{"compound": "La2AuIn8", "space_group": "P4/mmm", "system": "Au-site Pt, on 1 of 4 sublattice sites", "method": "r2SCAN meta-GGA", "DOS near E_F (about ±0.4 eV) [states/eV per atom]": 0.418}
{"compound": "α′-Ag3In", "system": "In-site Ti, on 1 of 8 sublattice sites", "method": "DFT (PBEsol)", "DOS near E_F (about ±0.4 eV) [states/eV per atom]": 0.349}
{"compound": "FeB-type TiSi", "space_group": "Pnma", "system": "Sb substituting for Ti, 1 in 16", "method": "r²SCAN+SOC", "DOS near E_F (about ±0.4 eV) [states/eV per atom]": 0.452}
{"compound": "ZrSnS3Se", "space_group": "P1", "system": "W substituting for Sn (5-fold site), 1 in 4", "method": "HSE06 hybrid DFT", "DOS near E_F (about ±0.4 eV) [states/eV per atom]": 0.093}
{"compound": "Ir7SbSi10", "space_group": "Cm", "system": "close pair", "method": "SCAN+rVV10", "remark": "doubtful: the cells may differ in a second way, such as a distortion that only some of them made, so their differences needn't come from the stated change", "DOS near E_F (about ±0.4 eV) [states/eV per atom]": 0.180}
{"compound": "Cr7NiMo8B8", "space_group": "Cm", "method": "HSE06 hybrid DFT", "DOS near E_F (about ±0.4 eV) [states/eV per atom]": 0.481}
{"compound": "SrLaO", "space_group": "P-1", "system": "neutral vacant La site (site 1 of 2), 36 atoms per supercell", "method": "DFT (PBEsol)", "DOS near E_F (about ±0.4 eV) [states/eV per atom]": 0.924}
{"compound": "Mg2Cu3Ga", "space_group": "P63/mmc", "system": "Hg substituting for Ga, 1 in 6", "method": "r2SCAN meta-GGA", "DOS near E_F (about ±0.4 eV) [states/eV per atom]": 0.278}